amorphous SiO2 with 4.1 F per nm², reaction F* + SiMe3(NMe2) → NMe2* + SiMe3F (SiMe3(NMe2) = (dimethylamino)trimethylsilane), 1.45 nm² cell, gas at 10 Pa; transition-state theory on rev-vdW-DF2//r²SCAN+rVV10 (remark: this method missed its lab check on sticking probabilities; one patch of a glass that a learned potential made; the slab has a lower form; with estimated vibrations); log10 of the net rate per site in s⁻¹, ignoring competing reactions (150 °C) -11.3; log10 of the net rate per site in s⁻¹, ignoring competing reactions (250 °C) -9.8; log10 of the net rate per site in s⁻¹, ignoring competing reactions (350 °C) -8.8; log10 of the net rate per site in s⁻¹, ignoring competing reactions (450 °C) -8.0